{"formula": "a-SiO2 (4.1 OH/nm²)", "case": "Cl atom (in Cl3Nb; bonded to Nb; accepting an H bond from O; Cl-Nb 2.34 Å; one of 2 alike) of the adsorbed product of the step O-H* + O-NbCl4* → (O)2NbCl3* + HCl (earlier: NbCl5 binds at O-H and loses Cl as HCl), coverage = 0.69/nm2", "xc": "r²SCAN+rVV10", "remark": "one small patch, and a learned potential made the glass; the surface is metastable, as it has a lower form; the product may have lower forms", "hydrogen-bond length from H to its acceptor (accepted from O) [Å]": 2.45, "height above the adsorbate-free surface's top heavy atom [Å]": 1.7}
{"formula": "a-Ta2O5 (4.7 OH/nm²)", "case": "Cl atom (bonded to Mo; accepting an H bond from O; Cl-Mo 2.42 Å) of intact adsorbed MoO2Cl2, coverage = 0.79/nm2", "xc": "r²SCAN+rVV10", "remark": "one small patch, and a learned potential made the glass; the surface is metastable, as it has a lower form", "hydrogen-bond length from H to its acceptor (accepted from O) [Å]": 2.22, "height above the adsorbate-free surface's top heavy atom [Å]": -0.4}